Q: What does rev-vdW-DF2 give for CH3C(CH3)NCHC on Si-terminated CoSi2(111)?
A: The shortest C–Si bond length between adsorbate and surface is 1.83 Å, the shortest C–Co bond length between adsorbate and surface is 1.91 Å, the shortest N–Si bond length between adsorbate and surface is 1.94 Å, the longest C-C bond length in the adsorbate is 1.50 Å and the longest C-N bond length in the adsorbate is 1.41 Å.

Q: What does rev-vdW-DF2 give for C6H6 adsorbed on Si-terminated tetragonal MoSi2(112) precovered with 16.9 Si per nm² (1.24 nm² cell) (remark: the surface itself rearranges; the layer rearranges into a lower form than its reference; the layer has a lower arrangement that the search missed)?
A: The shortest C–Si bond length between adsorbate and surface is 1.98 Å and the longest C-C bond length in the adsorbate is 1.50 Å.

Q: What does vdW-DF2 give for aniline adsorbed on bare NiSi(010), in the setting Pnma, whose b is the shortest axis (adsorbed as the whole molecule, 0.89 per square nanometre) (remark: the thin slab distorts; the surface is metastable, as it has a lower form)?
A: The shortest bond from adsorbate C to surface Si is 2.06 Å.

Q: What does rev-vdW-DF2 give for CCHCHC adsorbed on Si/Ti-terminated C54-TiSi2(131) (axes a < b < c)?
A: The shortest C–Si bond length between adsorbate and surface is 1.89 Å, the shortest C–Ti bond length between adsorbate and surface is 2.04 Å, the longest C-C bond length in the adsorbate is 1.44 Å and the r(C–H) within the adsorbate is 1.10 Å.